Simulation summary

At the HSE06 level, cadmium zinc oxide (CdZn5O6) [C222] (in the MgZn5O6 lattice) shows a computed electronic band gap of 2.11 eV.
At the mBEEF level, intermetallic TaZnAl2 [I-4m2] shows a volume of 15.2 Å^3/atom.
At the r²SCAN+D3(BJ)-ATM level, ordered Zn0.5Cd0.5AlI4 [P1] shows a CBM effective mass of 0.62 m_0.
According to PET-OMat-S (machine-learned potential), ordered Mg0.2Cd0.8Te [I-4] has an elastic tensor component C44 of 17.82 GPa, an ω_max(Γ) of the simulation cell of 231.7 cm^-1, an isotropic Poisson ratio (VRH) of 0.339, a polycrystalline longitudinal elastic wave velocity v_l of 3.165 km s⁻¹, a polycrystalline shear wave velocity of 1.561 km s⁻¹ and an elastic Debye temperature θ_D of 158.1 K.
At the r²SCAN+D3(BJ)-ATM level, cesium gallium sulfide (CsGaS2) [C2] shows an ε_∞ (isotropic average) of 3.228 and a n_∞ (orientational average) of 1.796.
According to TM, SnGe [F-43m] (at 1.5 GPa) has a DOS near E_F (about ±0.2 eV) of 0.017 states/eV per atom.
At the r2SCAN level, CaBeAsH [P3m1] shows a volume of 14.6 Å^3/atom.
At the MEAM (force field) level, rock-salt AlN (biaxial ε_∥ = -2.4%, (001) plane) shows a ΔE vs. the undeformed cell of 18.21 meV/atom and an average in-plane stress (tensile positive) of -15.09 GPa.
According to r2SCAN, CaSiF6 [Fm-3m] has a volume of 15.2 Å^3/atom.
According to PET-OMat-S (machine-learned potential), Ti3RePt2 [P4/mmm] has a Voigt–Reuss–Hill shear modulus of 72.57 GPa, an aggregate Young's modulus Y (VRH) of 193.7 GPa, an elastic tensor component C11 of 274.2 GPa, an elastic tensor component C12 of 177.0 GPa, an elastic tensor component C13 of 136.8 GPa and an elastic tensor component C33 of 306.9 GPa.
At the HSE12s level, MgZrZn [P4/nmm] (+2.4% biaxial strain in the (001) plane) shows a computed electronic band gap of 0.00 eV.
According to MS-B86bl, Nb [Pm-3n] has a DOS near E_F (about ±0.4 eV) of 1.353 states/eV per atom.
According to PBEsol, Na2LiAsSe4 [I-4] (remark: without LO-TO splitting) has a highest optical phonon frequency at Γ of 392 cm^-1.
At the SevenNet-0 (machine-learned potential) level, SrLaPS [R3m] shows a volume of 28.2 Å^3/atom.
According to r2SCAN, lithium zirconium ruthenium phosphide (LiZrRuP) [F-43m] has a volume of 14.1 Å^3/atom.
At the LDA level, Ca2CdSO6 [R-3] shows a computed electronic band gap of 2.35 eV.
According to LDA, sodium beryllium phosphide (NaBeP) [P63/mmc] has a formation energy per atom of -0.48 eV per atom.
According to PBEsol, aluminum cobalt silicide (Al3Co4Si4) [I-43m] has a formation energy per atom of -0.22 eV per atom.
At the PBEsol level, magnesium tin zinc telluride (MgSnZn2Te4) [C2/m] shows a bulk modulus of 56 GPa.
At the r²SCAN+SOC level, lead cadmium telluride (Pb3CdTe4) [Pmmm] (biaxial ε_∥ = +2%, (001) plane) shows a computed electronic band gap of 0.00 eV.
At the PET-MAD-S 1.6 (machine-learned potential) level, platinum silicide (Pt4Si) [I4/m] shows a wavenumber of the lowest-lying optical phonon at the Brillouin zone centre (negative if imaginary) of -156.8 cm^-1.
At the rSCAN level, rubidium silver telluride (RbAgTe) [P-6m2] shows a volume of 34.8 Å^3/atom.
At the r2SCAN level, Cd2Pt3Si [R-3m] shows a formation energy per atom of -0.53 eV per atom.
At the r²SCAN+D4 level, In8P7As [P3m1] shows a volume of 25.8 Å^3/atom.
At the Tersoff (force field) level, α-quartz SiO2 [P3221] shows a relative total energy (C2221 phase taken as zero) of -25.22 meV/atom.
According to PBEsol, intermetallic ZrNi2Cu3 [Cmmm] has a volume of 12.9 Å^3/atom.
According to PET-OMat-S (machine-learned potential), ordered Rb0.75K0.25I [Cmmm] has a wavenumber of the lowest-lying optical phonon at the Brillouin zone centre (negative if imaginary) of 25.06 cm^-1.
At the PET-OMat-S (machine-learned potential) level, intermetallic Mg5ZrPd3Zn3 [Imm2] shows a wavenumber of the lowest-lying optical phonon at the Brillouin zone centre (negative if imaginary) of 15.93 cm^-1.
At the PET-MAD-S 1.6 (machine-learned potential) level, Ba2CaSnSe2S2 [P2/m] shows a bulk modulus of 46 GPa.
According to rVV10, NbPt2Se3Te3 [P3m1] has a DOS near E_F (about ±0.2 eV) of 0.450 states/eV per atom, a Voigt–Reuss–Hill shear modulus of 24.88 GPa, an aggregate Young's modulus Y (VRH) of 63.01 GPa, an elastic tensor component C11 of 123.0 GPa, an elastic tensor component C12 of 38.39 GPa and an elastic tensor component C13 of 27.99 GPa.
At the SevenNet-l3i5 (machine-learned potential) level, intermetallic LaIrPt [Imma] (remark: without LO-TO splitting) shows a highest optical phonon frequency at Γ of 180 cm^-1.
According to r2SCAN, iron tantalum oxide (FeTaO4) [I-4m2] has a volume of 12.3 Å^3/atom.